Computed values

the aqueous cleavage of the Zn-O bond of Zn(OH)(H2O)2-OZn(OH)(H2O)2 (a cluster model of an oxide of In, Ga, Zn or Sn, such as IGZO or ITO) by NH2OH (by its O), 3 further explicit waters, etchant at 1 mol/L, a path on which the metal first binds the new group by LC-ωPBE-D3(BJ)/SMD//B3LYP-D4 (remark: this method missed its lab check; the metal has fewer neighbors than in many solids, so may react far more easily than its film; the metal may hold too few waters; ωB97M-V's barriers on metals are below measured ones; forms with a further bridge, which can be much lower, were left out) → Gibbs free energy barrier at 25 °C (largest rise from the reactants or any preceding minimum, including off-path minima) 34.2 kJ mol⁻¹, log10 k (Eyring, per bond, k in s⁻¹, 25 °C, 1 M etchant) 6.8
gas-phase ligand-exchange reaction Ta(CH3O)5 + Si2H6 → TaH(CH3O)4 + CH3OSiH2SiH3 by ωB97X-D3(BJ) → ΔS_rxn at 298 K and 1 bar 19.3 J/(mol K), ΔZPE of reaction 1.5 kJ mol⁻¹